Computed values

[hybrid DFT (HSE06)] Si, pair made of a C substitutional and the C interstitial, charge 0, spin 1, about D2d symmetry, nucleus: Si with 1 C at 1.90 Å and 3 Si at 2.35 to 2.43 Å, 1.9 Å from the atom with the most spin, mean of 4 alike (remark: the isotropic part lacks core polarization): smallest-magnitude principal value of the ²⁹Si hyperfine tensor = -35.7 MHz, ²⁹Si A-tensor principal component of second-largest magnitude = -37.5 MHz, largest-magnitude principal value of the ²⁹Si hyperfine tensor = -46.0 MHz